Simulation summary

O-site F neighboring Hf-site Si in polar orthorhombic HfO₂ (#29) (charge 0, spin 1/2, on the O site with 3 Hf at a mean 2.10 Å, about C1 symmetry, nucleus: Hf with 7 O at 2.02 to 2.26 Å, 3.39 Å from the atom with the most spin) was studied in HSE06 hybrid DFT (remark: this charge is never the stable one; the electron may be partly the host's own), where its Voronoi spin population of the atom equals 0.009 electrons, its PAW-sphere p spin population of the atom equals 0.001 electrons and its integrated d spin density inside the atomic PAW sphere equals 0.008 electrons. F on C's site next to Si on C's site in 4H-SiC (P63mc) (4H polytype, charge 0, spin 1/2, on the quasi-cubic site of C and the quasi-cubic site of C, about C1 symmetry, nucleus: Si with 4 C at 1.85 to 1.90 Å, 2.97 Å from the atom with the most spin) was studied in DD-PBE0 on HSE06 geometries, where its Voronoi spin population of the atom equals 0.017 electrons.